Computed values

## K₄MgCdSn₂ (P-6m2), (11-20) face, d_slab = 10.4 Å
HSE06 results
ionisation energy: 3.02 eV

## NaLiBe₂As₂ (P-3m1), (11-20) face, d_slab = 5.7 Å
PBEsol results
ionisation energy: 4.60 eV